DFT-r2SCAN run on amorphous InGaZnO₄ (a-InGaZnO₄), O atom (bonded to 3 In; 3.21 Å from the defect) at interstitial H (charge -1; as H on metal; nearest metals Zn at 1.6 Å, Ga at 1.8 Å, Ga at 2.7 Å, In at 3.1 Å and Ga at 3.3 Å) (remark: such values missed their lab check; a learned potential made the glass; usually not the lowest form at this charge) finished: ¹⁷O quadrupole coupling constant (C_Q) = 5.63 MHz, asymmetry parameter of the nuclear quadrupole interaction = 0.49